formula & space group & case & functional & remark & result \\
\hline
zinc-blende gallium nitride & F-43m & neutral $\mathrm{v_{N}}$, 32-atom cell & AM05 & doubtful & M$_{tot}$ per cell 0.352 μ_B; largest single-site spin moment (m$_{max}$) 0.040 μ_B \\
monoclinic ordered Na$_{0.5}$Li$_{0.5}$Ta$_{0.5}$Nb$_{0.5}$O$_{3}$ & C2 & neutral $\mathrm{Cu_{i}}$, 30-atom cell & AM05 & - & M$_{tot}$ per cell 1 μ_B; largest single-site spin moment (m$_{max}$) 0.149 μ_B \\
triclinic ordered Ga$_{0.8}$Al$_{0.2}$P$_{0.2}$As$_{0.8}$ & P1 & neutral $\mathrm{v_{Ga}}$ (site 3 of 4), 30-atom cell & DFT (PBE) & - & M$_{tot}$ per cell 1 μ_B; largest single-site spin moment (m$_{max}$) 0.115 μ_B \\
Hf3ZrO8 & P-4m2 & Bi substituting for Hf (site 1 of 2), 8.33% Bi & DFT (PBEsol) & - & M$_{tot}$ per cell 1 μ_B; largest single-site spin moment (m$_{max}$) 0.184 μ_B \\
trigonal ordered W$_{0.5}$Mo$_{0.5}$SSe & P3m1 & neutral $\mathrm{v_{Mo}}$ (next to 6 Se), 36-atom cell & PBE+D3(BJ) & doubtful & M$_{tot}$ per cell 0.220 μ_B; largest single-site spin moment (m$_{max}$) 0.024 μ_B \\
orthorhombic magnesium tantalate (MgTa$_{2}$O$_{6}$) & Pmn2$_{1}$ & neutral $\mathrm{v_{Ta}}$, 36-atom cell & DFT (PBE) & - & M$_{tot}$ per cell 5 μ_B; largest single-site spin moment (m$_{max}$) 0.929 μ_B \\
Co3O4 & I41/amd & neutral Co vacancy (6-fold site), 28-atom cell & PW91 & doubtful: the moment doesn't fit the electron count, so bands are partly filled on this k-mesh & M$_{tot}$ per cell 12.61 μ_B; largest single-site spin moment (m$_{max}$) 2.345 μ_B \\
β-silicon nitride & - & neutral $\mathrm{v_{N}}$ (site 1 of 2), 28-atom cell & hybrid DFT (HSE06) & doubtful & M$_{tot}$ per cell 0.000 μ_B; largest single-site spin moment (m$_{max}$) 0.000 μ_B \\
trigonal TiSn$_{2}$S$_{4}$Se$_{2}$ & P3m1 & neutral $\mathrm{Ti_{i}}$, 36-atom cell & DFT (LDA) & doubtful: the moment doesn't fit the electron count, so bands are partly filled on this k-mesh & M$_{tot}$ per cell 0.625 μ_B; largest single-site spin moment (m$_{max}$) 0.175 μ_B \\
GeSi3O8 & C2/m & N substituting for O (site 1 of 3), 12.5% N & DFT (r2SCAN) & - & M$_{tot}$ per cell 1 μ_B; largest single-site spin moment (m$_{max}$) 0.602 μ_B \\
low quartz (silica) & - & $\mathrm{Ga_{Si}}$, 1 in 9 & DFT (PBEsol) & - & M$_{tot}$ per cell 1 μ_B; largest single-site spin moment (m$_{max}$) 0.146 μ_B \\
orthorhombic HfPN$_{3}$ & Amm2 & $\mathrm{Ge_{P}}$, 1 in 6 & WC & doubtful & M$_{tot}$ per cell 0.331 μ_B; largest single-site spin moment (m$_{max}$) 0.030 μ_B \\
As1 Br3 Cl2 Mg4 & P$\bar{6}$2m, no. 189 & copper substitutional on magnesium (Cu$_{Mg}$) (next to 2 As and 3 Br), 12.5% Cu & DFT (r2SCAN) & doubtful & M$_{tot}$ per cell 0.998 μ_B \\
monoclinic ordered AlP$_{0.2}$As$_{0.8}$ & Cm & neutral $\mathrm{v_{As}}$ (site 1 of 4), 30-atom cell & hybrid DFT (HSE06) & doubtful & M$_{tot}$ per cell 1 μ_B \\
Ga2Al3As3Sb2 & Cm & neutral Sb vacancy (next to 4 Al), 30-atom cell & PBE+D3(BJ) & doubtful: the moment doesn't fit the electron count, so bands are partly filled on this k-mesh & M$_{tot}$ per cell 0.538 μ_B; largest single-site spin moment (m$_{max}$) 0.176 μ_B \\
wurtzite cadmium telluride & - & $\mathrm{Ga_{Cd}}$, 5.56% Ga & vdW-DF2 & doubtful & M$_{tot}$ per cell 0.481 μ_B; largest single-site spin moment (m$_{max}$) 0.082 μ_B \\
trigonal Zn$_{6}$SSe$_{5}$ & P3m1 & neutral $\mathrm{v_{Zn}}$ (site 3 of 6), 48-atom cell & DFT (r2SCAN) & doubtful & M$_{tot}$ per cell 0.273 μ_B; largest single-site spin moment (m$_{max}$) 0.031 μ_B \\
triclinic Bi$_{3}$SbSeTe$_{5}$ & P1 & $\mathrm{Ti_{Bi}}$ (next to 1 Se and 5 Te), 1 in 9 & PBE+D3(BJ) & doubtful: the moment doesn't fit the electron count, so bands are partly filled on this k-mesh & M$_{tot}$ per cell 0.833 μ_B; largest single-site spin moment (m$_{max}$) 0.631 μ_B \\
trigonal ordered Sn$_{0.375}$Si$_{0.125}$Ge$_{0.5}$ & P3m1 & $\mathrm{Sb_{Ge}}$ (next to 1 Ge and 3 Si), 6.25% Sb & DFT (PBE) & doubtful & M$_{tot}$ per cell 0.000 μ_B; largest single-site spin moment (m$_{max}$) 0.000 μ_B \\
spinel MgRh$_{2}$O$_{4}$ & Fd-3m & $\mathrm{Au_{Mg}}$, 1 in 8 & B3LYP & doubtful & M$_{tot}$ per cell 1 μ_B \\
ilmenite-type MnGeO3 & R-3 & In substituting for Ge, 1 in 8 & SCAN & - & M$_{tot}$ per cell 1 μ_B; largest single-site spin moment (m$_{max}$) 4.399 μ_B \\
rhombohedral ordered InP$_{0.75}$As$_{0.25}$ & R3m & $\mathrm{Ge_{As}}$, 1 in 4 & DFT (PBE) & doubtful: the moment doesn't fit the electron count, so bands are partly filled on this k-mesh & M$_{tot}$ per cell 0.555 μ_B; largest single-site spin moment (m$_{max}$) 0.054 μ_B \\
trigonal LaIn$_{2}$N$_{3}$ & P-3m1 & neutral $\mathrm{N_{i}}$, 24-atom cell & DFT (PBE) & doubtful: the moment doesn't fit the electron count, so bands are partly filled on this k-mesh & M$_{tot}$ per cell 0.868 μ_B; largest single-site spin moment (m$_{max}$) 0.193 μ_B \\
rhombohedral LaYAl$_{2}$O$_{6}$ & R32 & $\mathrm{Pb_{Al}}$, 1 in 8 & MS2 & - & M$_{tot}$ per cell 1 μ_B; largest single-site spin moment (m$_{max}$) 0.290 μ_B \\